Formula, Symmetry, Method, Result
ScAu2Ga, Fm-3m, BEEF-vdW, average DOS within approximately ±0.2 eV of the Fermi level 0.459 states/eV per atom; average Fermi velocity 7.248 10⁵ m/s; GH 14.38 GPa; modulus of elasticity (Hill average) 40.99 GPa; C11 97.18 GPa; C12 89.54 GPa
Ru, Pm-3n, AM05, average DOS within approximately ±0.2 eV of the Fermi level 1.360 states/eV per atom
Ba2In6BiSb, Amm2, vdW-DF2, average DOS within approximately ±0.2 eV of the Fermi level 0.618 states/eV per atom
cubic Ta₂MoAu intermetallic, Fm3̄m, sX-LDA, average DOS within approximately ±0.2 eV of the Fermi level 0.745 states/eV per atom; average Fermi velocity 4.260 10⁵ m/s